DFT results

Formula & Method & Remark & Transition-state Hf–I bond length for the bond being broken [Å] & abs(ν$_{imag}$) at the TS, rigid slab [cm⁻¹] & Transition-state net Bader charge of the adsorbate [e] & ΔE$_{ZPE}$‡ for the forward reaction [eV] \\
\hline
loss of one I atom from adsorbed Hf(NH)I to the Hf/N-terminated HfN(100) surface, leaving Hf(NH)* and I* & rev-vdW-DF2 & the program warned about an electronic state; close to its periodic image, so may depend on the cell's size & 4.71 & 8 & -0.77 & -0.01 \\